Compound  Symmetry  System  Functional  Ionization potential (IP) [eV]
orthorhombic AgAlS2 (silver thioaluminate)  No. 33  (010)-oriented surface, 15.7 Å thick  LDA  6.3